Computed values

Compound & Space group & Method & Remark & net spin moment [μB per atom] \\
\hline
Ga2GeSi3P2 & R3m & r2SCAN & - & 0.00 \\
Pb2TiSnO6 & I4mm & HSE06 & - & 0.00 \\
thallium hexafluoroantimonate (TlSbF$_{6}$) & R$\bar{3}$ & r2SCAN & - & 0.00 \\
PbVS$_{2}$ & P6$_{3}$/mmc & r2SCAN & - & 0.00 \\
chalcopyrite ZnGeAs2 & I-42d & HSE06 & - & 0.00 \\
ordered Ba$_{0.5}$Sr$_{0.5}$O & R$\bar{3}$m & HSE06+D3 & - & 0.00 \\
Ti$_{2}$TcRh & Fm$\bar{3}$m & PBEsol & - & 0.00 \\
MoTeSe & Pnnm & HSE06+D3 & - & 0.00 \\
NbP & P63/mmc & r2SCAN & - & 0.00 \\
SrSb$_{2}$SeF & P2$_{1}$/m & r²SCAN+rVV10 & - & 0.00 \\
cubic calcium metatantalate & - & r2SCAN & - & 0.00 \\
tetragonal B$_2$TcTi$_2$ & P4/mbm & r2SCAN & - & 0.00 \\
ScGaO$_{3}$ & C2/m & r2SCAN & - & 0.00 \\
BeAs & Cmcm & r2SCAN & - & 0.00 \\
TlSnF5 & P4/m & r²SCAN+rVV10 & - & 0.00 \\
α-manganese selenide & Fm$\bar{3}$m & r2SCAN & - & 0.00 \\
Y$_{3}$GeC & Pm$\bar{3}$m & r2SCAN & - & 0.00 \\
BiSb2Te & R-3m & r2SCAN & - & 0.00 \\
Ni$_{2}$Be$_{2}$Al & I4/mmm & r2SCAN & - & 0.00 \\
1T-palladium ditelluride & - & PBEsol & - & 0.00 \\
Eu$_{2}$H$_{3}$Cl & P$\bar{3}$m1 & r2SCAN & the magnetic order is undecided & 2.33 \\
LuScNi$_{3}$B$_{6}$ & Amm2 & r2SCAN & - & 0.00 \\
PbTa2O6 & P4/m & HSE06 & - & 0.00 \\
HP-bismuth oxide & - & r2SCAN & - & 0.00 \\